crystal & space group & theory & DOS near EF (about ±0.2 eV) [states/eV per atom] \\
\hline
HgPb2SnTe4 & P2/m, monoclinic & r2SCAN+rVV10+SOC & 0.248 \\